First-principles data

intermetallic BaIn<sub>2</sub> [P4/nmm], -4.5% uniaxial strain along [110]
functional: PBE+D3
remark: doubtful
E<sub>strain</sub>: 9.016 meV/atom